Calculated properties

HISS run on FeNb2O6 in C2/m, (001) surface, 17.9 Å film finished: maximum local spin moment = 3.573 μB
r2SCAN meta-GGA run on CrS3Sc in R-3, No. 148 finished: maximum local spin moment = 2.870 μB
HISS run on CNaNpO5(100) surface in Pmn21, No. 31, film thickness 9.7 Å finished: maximum local spin moment = 1.553 μB
WC run on Mg3HfMn2N6 in C2/m (remark: not the ground state) finished: maximum local spin moment = 2.794 μB
r2SCAN meta-GGA run on I6KMnSb(11-20) surface in P312, No. 149, film thickness 11.3 Å (remark: doubtful: the result may have an error that comes from the set-up or the analysis) finished: maximum local spin moment = 4.598 μB
HSE06 hybrid DFT run on O3SrV in P21/m, No. 11 finished: maximum local spin moment = 0.803 μB
HSE06 hybrid DFT run on Cs4O4Ru(001) surface in I4/m, No. 87, film thickness 11.8 Å (remark: not the ground state) finished: maximum local spin moment = 1.190 μB
r2SCAN meta-GGA run on CuF6Sn in P-1, No. 2 finished: maximum local spin moment = 0.810 μB